With DD-PBE0 on HSE06 geometries, we obtain for a N dopant on an As site neighboring a Se dopant on an As site in zinc blende GaAs (F-43m, cubic) (charge 0, spin 1/2, about Cs symmetry, nucleus: Se with 4 Ga at 2.53 to 2.70 Å, part of the defect, 2.7 Å from the atom with the most spin) (remark: this charge is never the stable one; the cell is far too small for this state; rough, as it's sensitive to the k-mesh; the isotropic part lacks core polarization) an isotropic ⁷⁷Se hyperfine coupling constant of 38.6 MHz and a ⁷⁷Se dipolar hyperfine constant T (A∥ = A_iso + 2T) of 5.49 MHz.

Calculations on a substitutional Se atom neighboring a substitutional Se atom in diamond cubic Si (Fd-3m, cubic) (charge +1, spin 1/2, about D3d symmetry, nucleus: Se with 3 Si at 2.40 Å, part of the defect, 2.4 Å from the atom with the most spin, mean of 2 alike) with HSE06 hybrid DFT (remark: probably depends on the cell's size; sensitive to the k-mesh; the isotropic part lacks core polarization; in a test radical the isotropic part was over 25% off the all-electron value) yield an isotropic ⁷⁷Se hyperfine coupling constant of 608 MHz and a ⁷⁷Se dipolar hyperfine constant T (A∥ = A_iso + 2T) of 5.39 MHz.